* FeTaSe4 (Cmmm, orthorhombic): GGA-PBE (remark: not the ground state) net magnetic moment μ 0.28 μB per atom
* Ba2SrTi3O9 (Cmmm, orthorhombic), uniaxial strain ∥ [100]: -1.2%: MACE-MPA-0 (machine-learned potential) ΔE vs. the undeformed cell 1.607 meV per atom, uniaxial stress (tension positive) -3.371 GPa
* NbSn2S3Se3 (P3m1, trigonal), -3% biaxial strain parallel to (0001): rev-vdW-DF2 DOS(E_F) 0.305 states/eV per atom, ΔE vs. the undeformed cell 19.59 meV per atom, average of the two in-plane principal stresses (tension taken as positive) -4.711 GPa
* Na2H2OSe (Pm, monoclinic): LDA (remark: doubtful) harmonic mean of the directional hole effective masses 0.922 mₑ
* RuPtGeSi (P2_1, monoclinic), -0.75% biaxial strain parallel to (010): GGA-PBE ΔE vs. the undeformed cell 1.204 meV per atom, average of the two in-plane principal stresses (tension taken as positive) -1.732 GPa
* Al2NP (P3m1, trigonal): r²SCAN heat of formation -0.84 eV/atom
* VF3 (R-3c): LDA average DOS within approximately ±0.4 eV of the Fermi level 0.632 states/eV per atom, spin polarization near the Fermi level 99.99 %, max. atomic spin moment m_s 2.034 Bohr magnetons
* HfWO4 (Pc), -2.25% biaxial strain in the (100) plane: GGA-PBE cell length a 5.320 Å, lattice parameter b 4.818 Å, c-axis lattice parameter 5.395 Å, mass density 10.34 g cm⁻³, average nearest-neighbour interatomic distance 1.988 Å, shortest Hf nearest-neighbour distance 2.020 Å
* MnCd3 (P4/mmm, tetragonal): PET-OMat-S (machine-learned potential) (remark: doubtful: it relaxed to a cell whose proportions differ from the given one's by over 8%) incompressibility 52 GPa
* SrAgMnAs2 (I-4m2, tetragonal): r²SCAN heat of formation -0.69 eV/atom
* Hf2N2S (P63/mmc): GGA-PBE (remark: without LO-TO splitting) maximum zone-center phonon frequency (no LO-TO splitting) 626 1/cm
* PbGe2C (P3m1), at 2 GPa: SCAN average DOS within approximately ±0.2 eV of the Fermi level 0.439 states/eV per atom, Fermi velocity averaged over the Fermi surface 7.598 10⁵ m/s
* Fe3CoPt3Ni5 (Pmmm, orthorhombic): GGA-PBEsol computed band gap 0.00 eV
* CaSe2 (I4/mmm, tetragonal): r²SCAN harmonic mean of the directional hole effective masses 0.622 mₑ
* MgSiN2 (R3m, rhombohedral), -1.5% biaxial strain parallel to (0001): LDA ΔE vs. the undeformed cell 6.546 meV per atom, average of the two in-plane principal stresses (tension taken as positive) -6.658 GPa
* PdNi3Si4 (Pm, monoclinic): GFN1-xTB (tight binding) (remark: doubtful: it relaxed to a cell whose proportions differ from the given one's by over 8%) wavenumber of the lowest-lying optical phonon at the Brillouin zone centre (negative if imaginary) 71.52 1/cm
* GaAlAsSb (P3m1), +1.6% uniaxial strain along [0001], other dimensions held: GGA-PBE average nearest-neighbour interatomic distance 2.562 Å, shortest Sb nearest-neighbour distance 2.636 Å, longest Sb bond length in the first coordination shell 2.735 Å
* In7PAs6 (R3, rhombohedral), +3% biaxial strain parallel to (11-20): PET-OMat-S (machine-learned potential) ΔE vs. the undeformed cell 15.52 meV per atom, average of the two in-plane principal stresses (tension taken as positive) 2.711 GPa
* AlGaAs2 (P-4m2, tetragonal): GGA-PBE computed band gap 0.83 eV
* Ba2FeMoSe6 (I4/m, tetragonal): GGA-PBEsol (remark: doubtful) spin polarization near the Fermi level -67.09 %, max. atomic spin moment m_s 2.545 Bohr magnetons
* SnGe3 (P-4m2, tetragonal): WC (remark: doubtful) average DOS within approximately ±0.2 eV of the Fermi level 0.051 states/eV per atom
* ScInN2 (P4/mmm, tetragonal), lattice fixed to that of ScGaN2: GGA-PBEsol wavenumber of the lowest-lying optical phonon at the Brillouin zone centre (negative if imaginary) 161.8 1/cm
* Ga2AlPAs2 (P3m1, trigonal), -0.75% biaxial strain parallel to (11-20): r²SCAN total (electronic + ionic) dielectric constant 11.7
* Ba2YTaF12 (C222, orthorhombic), uniaxial strain ∥ [010]: +2%, transverse dimensions constant: AM05 (remark: doubtful) average electron effective mass 7.41 mₑ